Computed values

DFT (PBEsol) run on cobalt diselenide (CoSe2) (space group C2/m, monoclinic) finished: density of states within about 0.2 eV of the Fermi level = 0.335 states/eV per atom
r2SCAN meta-GGA run on Hf2NiSi3 (space group Fmmm, orthorhombic) finished: lattice constant a = 7.249 Å, lattice constant b = 7.665 Å, lattice constant c = 13.28 Å
DFT (PBEsol) run on Mn2GeS4 (space group Fd-3m, cubic), neutral sulfur vacancy defect (Vac_S), 28-atom cell, from the pure elements (remark: doubtful) finished: formation energy = 1.5 eV
DFT (PBEsol) run on MgCu4Sn (space group F-43m), Zn substituting for Sn, 1 in 4 finished: density of states within about 0.4 eV of the Fermi level = 0.332 states/eV per atom
HSE12 run on TiTa (space group Cmmm, orthorhombic), (100) slab, 6.9 Å film (remark: doubtful: it includes the strain energy of another functional's geometry) finished: surface energy = 2.4 J/m²
HSE06 hybrid DFT run on Zr2Ni2Au (space group P4/mbm) finished: density of states within about 0.2 eV of the Fermi level = 0.379 states/eV per atom
HISS+SOC run on SrPdSb (space group P-6m2, hexagonal), (11-20) slab, 9.1 Å film finished: calculated band gap = 0.0 eV
MACE-MPA-0 (machine-learned potential) run on La6Ge3I5 (space group P-1, triclinic), neutral lanthanum vacancy defect (Vac_La) (next to 4 Ge and 2 I), 28-atom cell, from the pure elements finished: formation energy = 3.8 eV
r2SCAN meta-GGA run on Li2BiSbTe4 (space group P2/m, monoclinic), neutral fluorine interstitial (F_i), 32-atom cell, from the pure elements finished: formation energy = -2.4 eV
DFT (PBEsol) run on Ni3Cu5In4 (space group P-3m1, trigonal) finished: formation energy = 0.0 eV per atom
r2SCAN meta-GGA run on Sr2Cu3ZnSn4 (space group P-4m2, tetragonal), neutral antisite zinc on the tin sublattice (Zn_Sn) (site 3 of 3), 30-atom cell finished: mean outward shift of the defect site's first shell of neighbours = -0.196 Å, largest shift of a host atom = 0.278 Å
DSH run on SnGeSe3 (space group P21/c) finished: calculated widest gap near the Fermi level = 1.674 eV, calculated gap between filled and empty levels = 1.674 eV